| formula | case | functional | remark | result |
|---|---|---|---|---|
| clean Co(0001) | ordered monolayer of the alkyne C12H5F17 (R-C≡CH → RCC* + ½ H2, R = 1H,1H,2H,2H-perfluorodecyl), coverage 3.81 molecules nm⁻², 2 per surface cell | optB88-vdW on rev-vdW-DF2 geometries | this kind of calculation missed its lab check; such changes were mostly too negative; noisy by about 0.05 eV | ΔΦ 0.82 eV |
| reaction Co(acac)2* → Co(CH3C(O)CHC(CH2)O)(acac)* + H* on Si-terminated CoSi2(111) precovered with 2.7 N(CH3)2 per nm² | 1.49 nm² cell, acac: acetylacetonate | harmonic transition-state theory on optB88-vdW//rev-vdW-DF2 | the same calculation in rev-vdW-DF2 missed its lab check on clean surfaces' barriers; may be too fast, as any rise to the separated fragments isn't counted | log₁₀ of the forward rate constant kf (s⁻¹) at 200 °C 3.8; log₁₀ of the forward rate constant kf (s⁻¹) at 300 °C 5.2; log₁₀ of the forward rate constant kf (s⁻¹) at 400 °C 6.2; log10 of the reactive uptake coefficient at 300 °C, excluding site blocking by the layer 0.0 |